Computed values

Calculations on Ga8NiZr2 [P4/mmm] with DFT (r2SCAN) yield a bulk modulus of 109 GPa. Calculations on Cu9Cs10Br6Cl14 [P-1] with DFT (r2SCAN) (remark: the magnetic order is undecided) yield a maximum local magnetic moment of 0.31 μB, a saturation magnetic polarisation J_s of 0.00 T and a FM stabilisation energy against the most favourable competing order of -1 meV per magnetic atom. With r2SCAN+D4, we obtain for SiCl4 [P21/c] an E_f of -1.49 eV per atom. With DFT (r2SCAN), we obtain for Hg5Ge2Se8 [P-4] an E_f of -0.20 eV per atom. With DFT (PBE), we obtain for Cu2UGe2 [I4/mmm] a volume per atom of 17.1 Å3/atom. In experiments on FeF3 (R-3c), the density is 3.5 g/cm³ and the cohesive energy is 4.25 eV per atom (heats of formation). Calculations on rhombohedral FeF3 [R-3c] with r2SCAN+rVV10 yield a mass density of 3.89 g/cm3, an energy relative to competing phases of -259 meV/atom and a cohesive energy E_c of 4.54 eV per atom. Calculations on Tl5Be3F11 [P3m1] with r2SCAN+rVV10 yield a mass density of 6.58 g/cm3, an energy relative to competing phases of 39 meV/atom and a cohesive energy E_c of 4.43 eV per atom. Calculations on NbI2Cl2 [Immm] with DD-r2SCANH with spin-orbit coupling yield a DD-r²SCANH direct–fundamental gap difference E_g,dir − E_g of 0.00 eV. With DFT (r2SCAN), we obtain for Y2Te4O11 [C2/c] a calculated VBM–CBM gap of 3.82 eV. Calculations on MoLiRbO4 [I-4] with DFT (r2SCAN) yield a mass density of 3.23 g/cm3, an energy relative to competing phases of -11 meV/atom and a cohesive energy E_c of 5.07 eV per atom. In the lab, KPF6 (phase not stated) shows a density of 2.55 g/cm³ (298 K). Calculations on KPF6 [R-3] with r2SCAN+rVV10 yield a mass density of 3.09 g/cm3 and a cohesive energy E_c of 4.29 eV per atom. With r2SCAN+U+rVV10, we obtain for Mn2PbO4 [Ama2] a calculated minimum direct band gap of 1.60 eV. Calculations on Rb2CuTaS4 [Fddd] with hybrid DFT (HSE06) yield a calculated minimum direct band gap of 3.60 eV. Calculations on Ru4CeB4 [P4_2/nmc] with DFT (r2SCAN) yield an E_f of -0.52 eV per atom. With DFT (PBE), we obtain for CdSmRbTe3 [Cmcm] a mass density of 5.30 g/cm3 and an energy relative to competing phases of 4 meV/atom. Calculations on VNaK2O4 [I-4] with DFT (r2SCAN) yield a volume per atom of 16.6 Å3/atom. Calculations on Lu2SI2 [R-3m] with r2SCAN+rVV10 yield a volume per atom of 27.8 Å3/atom. Calculations on MnTaP [Pnma] with DFT (PBE) yield an E_f of -0.78 eV per atom. Calculations on CuSe2Br6 [P-1] with r2SCAN+rVV10 yield a calculated minimum direct band gap of 0.62 eV. Calculations on YRhPd4Au2 [P4/mmm] with DFT (PBE) yield a volume per atom of 17.0 Å3/atom. Calculations on RbPF6 [Fm-3m] with DFT (r2SCAN) yield a mass density of 2.22 g/cm3, an energy relative to competing phases of 40 meV/atom and a cohesive energy E_c of 4.17 eV per atom. Calculations on Ba3CdAl2Si3 [P-62m] with DFT (r2SCAN) yield a volume per atom of 28.7 Å3/atom. With DFT (r2SCAN), we obtain for Fe3Na2O8 [C2/m] a magnetic moment per atom of 0.15 μB per atom. Calculations on Ru2YCaB4 [Pmn2_1] with DFT (r2SCAN) yield a contribution of boron p states to the DOS at the Fermi energy of 0.253 per eV per atom of any kind.